DFT results

formula	system	functional	net Bader charge on the adsorbate [e]	work function change on adsorption [eV]	highest harmonic wavenumber of the adsorbate [cm-1]
NH2 on CH2CHCH2-precovered Ir(211) (1.8 CH2CHCH2/nm²)	1.09 nm² cell	rev-vdW-DF2	-0.26	-0.20	3452
cyclo[CH2CHCHCHCHCH] adsorbed on Ru(0001) precovered with 5.9 Cl per nm²	1.02 nm² cell	rev-vdW-DF2	-0.17	-0.22	3100